Crystal  Symmetry  System  Theory  Remark  Result
GaF3···HCl precursor complex on the gas-phase protolysis pathway to GaClF2 + HF  -  singlet  r2SCAN-D4//ωB97X-D3(BJ)  not checked against measurements  enthalpy change from the free reactants at 298 K -50.7 kJ mol⁻¹
gaseous HF  -  name: hydrogen fluoride  ωB97M-V without VV10//ωB97X-D3(BJ)  not checked against measurements  mean static electronic polarizability ⟨α⟩ 0.794 Å3
(Sr, F) co-doped anatase TiO2 (1 Sr_Ti + 2 F_O in 8 f.u.)  -  lowest arrangement found, stress-free  HSE06 on r2SCAN+rVV10 geometries  the same calculation in r2SCAN+rVV10 missed its lab check; these methods wrongly put other TiO2 phases below rutile  energy difference ΔE relative to the rutile structure -159.4 meV per formula unit
aqueous [Zn(C2H3O2)(OH)(H2O)3]  -  trigonal bipyramidal, singlet, ligand bound by 1 carboxyl O; ligand, in any protonation state: acetate  B3LYP-D4/C-PCM with 12 explicit outer waters  -  average bond distance between Zn and the carboxyl O of the ligand 2.019 Å; d_avg(Zn–OH) 1.983 Å; mean Zn–O(H2O) bond length 2.134 Å; number of hydrogen bonds donated to outer-sphere water molecules 6; number of H-bonds accepted from outer-shell waters 6
short-circuited metal-insulator-metal stack (metal: Ir(111), insulator: wurtzite ZnO(0001))  -  8 cation planes thick, fcc Ir strained to fit the film, abrupt single-domain model  PBEsol on r2SCAN+rVV10 geometries  not checked against measurements; carriers spilled into the film in r2SCAN+rVV10, so barriers and fields reflect a pinned band edge, not the interface  out-of-plane electric field E_z inside the film (negative if antiparallel to P) 4.4 MV/cm
TiCpCl3 adsorbed on Si-terminated TiSi(210) (axes b < c < a)  -  -  r2SCAN+rVV10//rev-vdW-DF2  the same calculation in rev-vdW-DF2 missed its lab check  adsorption energy ΔE_ads (exothermic negative) -2.08 eV; formation energy w.r.t. Ti(s) + CH4(g) + HCl(g) + H2(g) -0.52 eV
the reaction CH3C(CH)CH2* → CH3CCH* + CH2* on Cu(111)  -  -  optB88-vdW//rev-vdW-DF2  the same calculation in rev-vdW-DF2 missed its lab check  activation energy from the adsorbed reactant 1.53 eV
gas-phase reaction SbH3 + NH3 → SbH2(NH2) + H2  -  -  CCSD(T)//PBE0-D3(BJ)  not checked against measurements; the barrier from the reactants' complex may be much higher  enthalpy of activation at 298 K (one step, relative to separated reactants) 191.9 kJ mol⁻¹
hydroxylated monoclinic HfO2(001), with 7.6 bridging OH per nm²  -  C atom (in C8H25HfN4; bonded to 3 H and N; C-N 1.45 Å; one of 6 alike) of reacted Hf(NMe2)4 (turned into C8H25HfN4 (with H from the slab, on Hf and O)), coverage 0.95 per nm²  HSE06 ΔSCF on r2SCAN+rVV10 geometries  its lab check passed, but had no case like this; other products may be lower  carbon 1s ionisation energy referred to the adsorbate-free surface's vacuum level after calibration against a single measured line 291.08 eV
gas-phase reaction TaCl4(OCH2CF3) → TaCl4 + OCH2CF3  -  -  PBE0-D3(BJ)  not checked against measurements  reaction enthalpy for bond cleavage at 298 K 368.1 kJ mol⁻¹; reaction entropy at a temperature of 298 K and a pressure of 1 bar 192 J/(mol K)
the product complex of the gas-phase abstraction NbH3Cp2 + OH → NbH2Cp2 + H2O  -  doublet  r2SCAN-D4//ωB97X-D3(BJ)  not checked against measurements  enthalpy change from the free reactants at 298 K -249.4 kJ mol⁻¹
2H-MoSe2  P63/mmc, #194  indium at the molybdenum position  hybrid DFT (HSE06)  not checked against measurements  most positive thermodynamically stable charge state 0.00 e
gas-phase reaction Mo(NMe2)4 + HF → MoF(NMe2)3 + HNMe2  -  -  CCSD(T)//ωB97M-V  not checked against measurements; the saddle lies below the separated products; the reactants first form a complex; a lower saddle may have been missed; the barrier from the reactants' complex may be much higher  enthalpy of activation at 298 K (one step, relative to separated reactants) -39.7 kJ mol⁻¹
amorphous InGaZnO_x (In/Ga/Zn molar ratio 4/1/1)  -  O atom (bonded to 2 In and 2 Zn; to 2 In, 1 Ga and 1 Zn without the defect; 3.80 Å from the defect) at an O vacancy holding one H (charge +1; as H on metal; the missing O was bonded to 2 In, 1 Ga and 1 Zn; nearest metals In at 2.1 Å, Ga at 2.1 Å, In at 2.2 Å, Zn at 2.4 Å and Zn at 3.4 Å)  LAK on r2SCAN geometries  such values missed their lab check; a learned potential made the glass  electric quadrupole coupling constant C_Q of the O-17 nucleus 2.78 MHz
Cl substituting for one Si atom at a depth of 2.6 Å in Si/Ti-terminated Ti5Si3(0001)  -  -  r2SCAN+rVV10 on rescaled rev-vdW-DF2 geometries  the same calculation in rev-vdW-DF2 missed its lab check on pure metals; the slab may have a lower magnetic state  Cl_Si defect formation energy with chemical potentials fixed by gas-phase HCl minus ½ H2 for Cl and the elemental solid for Si 2.21 eV; E_segr from a like site at 5.1 Å depth to this site (negative if exothermic) -0.03 eV
NH-precovered Mo(110) (9.1 NH per nm²) with adsorbed Mo(C6H6)2  -  1.75 nm² cell  rev-vdW-DF2  this method missed its lab check on clean surfaces; the layer rearranges into a higher form than its reference, and a lower one may exist  adsorption energy ΔE_ads (exothermic negative) -1.16 eV; shift in adsorption energy vs. the clean surface (positive if weaker) 0.87 eV
Ga-Zn-O in the amorphous phase (Ga:Zn at. ratio 1:5)  -  Zn atom (bonded to 4 O; 3.82 Å from the defect) at interstitial H (charge -1; as a hydroxyl; nearest metals Zn at 2.5 Å, Zn at 2.6 Å, Zn at 2.7 Å, Zn at 3.0 Å and Zn at 3.0 Å)  DFT (r2SCAN)  not checked against measurements; a learned potential made the glass; it may ionize in a larger cell; metals trap two of the electrons, and in HSE06 such forms are almost never as stable as charge +1; without the cell's charged background, about 0.2 eV higher per unit of positive charge; with the core hole its sign may differ  initial-state Zn 1s core-level binding energy shift relative to the Zn average in the defect-free film -0.07 eV; initial-state contribution to the Zn 1s binding energy shift, referenced to the same atom with no defect present 0.08 eV
bare α-Al2O3(0001)  -  O atom (bonded to C, and to Al of the surface; one of 3 alike) of intact adsorbed W(CO)6, coverage 0.73 per nm²  r2SCAN ΔSCF on r2SCAN+rVV10 geometries  its lab check passed, but had no case like this; less sure, as electrons probably drifted into a level that the hole pulls down  oxygen 1s ionisation energy referred to the adsorbate-free surface's vacuum level after calibration against a single measured line 540.71 eV; E_B(O 1s) − E_B(substrate O 1s) 5.38 eV; relaxation contribution to the O 1s chemical shift with respect to the substrate peak -0.26 eV
low quartz (SiO2)  -  oxygen divacancy, charge -1, spin 1/2, about C2 symmetry, nucleus: O with 2 Si at 1.61 to 1.67 Å, 3.61 Å from the atom with the most spin, mean of 2 alike  hybrid DFT (HSE06)  -  ¹⁷O isotropic hyperfine coupling constant -6.12 MHz; anisotropic ¹⁷O hyperfine coupling constant b (A∥ = a + 2b) -0.91 MHz; C_Q(¹⁷O) -5.73 MHz; asymmetry parameter η 0.13; site spin magnetisation (Voronoi-cell integration) 0.005 electrons; s-projected spin magnetization within the atom's PAW sphere 0.001 electrons
F-doped amorphous In-Zn-O (one F_O, In:Zn = 5:1)  -  at an O site originally bonded to Zn at 2.07 Å, In at 2.16 Å, In at 2.19 Å, In at 2.33 Å  HISS  a learned potential made the glass; not checked against measurements; one site in one model  reaction energy ΔE for V_O (charge 0) + ½F2 → filled site (charge +1) with E_F at the conduction band minimum (negative if favourable) -5.38 eV; reaction energy ΔE for V_O (charge +2) + ½F2 → filled site (charge +1) with E_F at the conduction band minimum (negative if favourable) -4.00 eV
reaction in water with H2O and Ti(OH)3(OTiF(OH)2) as reactants and TiF(OH)3 and Ti(OH)4 as products  -  undissociated molecules at 1 mol/L in pure water, no explicit solvent  r2SCAN-D4/SMD//B3LYP-D4  checked against only a few measurements  reaction free energy at 25 °C 9.9 kJ mol⁻¹
an isolated pair of neutral S and Ga atoms  -  lowest electronic state found, relative to the separate atoms  scalar-relativistic Hartree-Fock  not checked against measurements  two-body interaction energy at 1.8 Å separation -0.892 eV; two-body interaction energy at 2 Å separation -1.877 eV
reaction Ru(C2H5)Cp(CO)2* + O* → Ru(C2H5)Cp(CO)* + CO2* on Ru(10-15)  -  -  harmonic transition-state theory on rev-vdW-DF2  this method missed its lab check on barriers; a lower path, on which other bonds change too, may exist; a much lower path may exist  common logarithm of the rate constant of the forward reaction in s⁻¹ per site, at 200 °C and unit coverages -10.2; common logarithm of the rate constant of the forward reaction in s⁻¹ per site, at 300 °C and unit coverages -6.1; common logarithm of the rate constant of the forward reaction in s⁻¹ per site, at 400 °C and unit coverages -3.2; log10 of the site-normalized backward rate constant in s⁻¹ at unit coverages, 300 °C -13.7
bare RuAl(110) surface  -  surface Al atom (bonded to 6 Ru and 3 Al, and to 2 C and W of the adsorbate; 0.1 Å below the adsorbate-free surface's top heavy atom) beside intact adsorbed W(CO)6, coverage 1.00 per nm²  r2SCAN ΔSCF on r2SCAN+rVV10 geometries  its lab check passed, but had no case like this; at best metastable, as a reacted form is lower  E_B(Al 2p3/2) − E_B(substrate Al 2p3/2) 0.82 eV; initial-state term of ΔE_B(Al 2p3/2) relative to the substrate line 0.82 eV; relaxation contribution to the Al 2p3/2 chemical shift with respect to the substrate peak 0.00 eV